First-principles data

When the gas-phase dissociative electron attachment e⁻ + Ir(Me-amd)(C2H4)2 → Ir(C2H4)2⁻ + Me-amd (Me-amd: N,N'-dimethylacetamidinato) is calculated with ωB97M-V//ωB97X-D3(BJ) (remark: not checked against measurements), the thermochemical onset at 0 K is 2.73 eV.